compound	space group	case	measured	functional	result
Ta3VO10	No. 6	-	-	PBEsol	harmonic mean of the directional hole effective masses 3.343 mₑ
CrTaC2	No. 123	keeping the VTaC2 lattice	-	PBE	nearest-neighbor distance averaged over all atoms 2.167 angstrom; average Cr-site bond length (6 nearest neighbors) 2.173 angstrom
hexagonal WO3	No. 191	+1.6% axial strain in the [0001] direction	unstrained WO3 (P21/c): smallest direct gap = 3.5 eV (direct optical gap, photoelectrochemical)	HSE06@PBE	calculated Eg (direct) 2.988 eV
TaCoAl10	No. 148	(0001) biaxial strain, ε = -2.4%	-	WC	electronic density of states near the Fermi level (within about 0.4 eV) 0.355 states/eV per atom